We ran rSCAN on Nb2MoRu (Fm-3m) and found that its DOS within ~0.2 eV of EF is 0.477 states/eV per atom and its avg. Fermi velocity vF is 3.867 10⁵ m/s. When Ag3Zn2Al (Cmmm) is calculated with hybrid DFT (HSE06), the DOS within ~0.2 eV of EF is 0.166 states/eV per atom. When Ag2Zn3 (R-3m) is calculated with vdW-DF-C09, the DOS within ~0.2 eV of EF is 0.219 states/eV per atom. We ran HISS on TaMo7 (Cmmm) and found that its DOS within ~0.2 eV of EF is 0.404 states/eV per atom. When InGeTe2 (R-3m) is calculated with rev-vdW-DF2, the DOS within ~0.2 eV of EF is 0.459 states/eV per atom and the avg. Fermi velocity vF is 6.918 10⁵ m/s. When Sr3In4 (Immm) is calculated with hybrid DFT (HSE06), the DOS within ~0.2 eV of EF is 0.418 states/eV per atom, the Voigt–Reuss–Hill shear modulus is 19.64 GPa, the VRH Young's modulus is 47.41 GPa, the polycrystalline Poisson's ratio ν (Hill average) is 0.207, the isotropic aggregate VP is 3.245 km/s and the polycrystalline transverse sound velocity is 1.973 km/s. We ran hybrid DFT (HSE06) on ScCo3B2 (P6/mmm) and found that its DOS within ~0.2 eV of EF is 0.283 states/eV per atom. When RhTeS2 (C2/m) (+2.4% biaxial strain in (001), no Poisson relaxation) is calculated with r2SCAN+SOC, the DOS within ~0.2 eV of EF is 0.316 states/eV per atom, the avg. Fermi velocity vF is 5.628 10⁵ m/s, the strain energy per atom is 14.94 meV/atom and the average of the two in-plane principal stresses (tension taken as positive) is 4.427 GPa.